Calculated properties

WS2 (tungsten sulfide) (No. 194) (under biaxial strain of -1.5% in the (0001) plane) was studied in PET-OMAD-S+D3(BJ) (machine-learned potential), where its energy difference ΔE with respect to the unstrained lattice equals 7.810 meV/atom and its average in-plane stress (tensile positive) equals -5.215 GPa. intermetallic TaCuAl (No. 38) was studied in GGA-PBEsol, where its average volume per atom equals 14.2 Å³/atom.